Simulation summary

Crystal, Symmetry, System, Method, Result
LaYRu6Sn4, P6/mmm, -, DFT (r2SCAN), "near-Fermi-level density of states (DOS, window half-width ≈ 0.4 eV) 0.848 states/eV per atom; spin polarisation of the electronic states near the Fermi level -25.37 %; maximum local spin moment 0.616 μ_B"
monoclinic Mo5N6Zr, C2/m, "+1.6% biaxial strain in the (001) plane, other dimensions held", DFT (r2SCAN), "near-Fermi-level density of states (DOS, window half-width ≈ 0.4 eV) 0.391 states/eV per atom; energy difference ΔE with respect to the unstrained lattice 11.20 meV per atom; avg. in-plane stress (+ = tension) 10.74 GPa"
orthorhombic S8VW3, Pmm2, -, DFT (LDA), "near-Fermi-level density of states (DOS, window half-width ≈ 0.4 eV) 0.238 states/eV per atom"
rhombohedral Co3FeS8, R-3, -, LAK, "near-Fermi-level density of states (DOS, window half-width ≈ 0.4 eV) 0.308 states/eV per atom; spin polarisation of the electronic states near the Fermi level 97.99 %; maximum local spin moment 1.098 μ_B"